Calculated properties

| Compound | Symmetry | Theory | Average nearest-neighbor distance around Rh (CN = 8) [angstrom] |
|---|---|---|---|
| orthorhombic Al6Rh2CoRu3 | Cmmm | r²SCAN | 2.577 |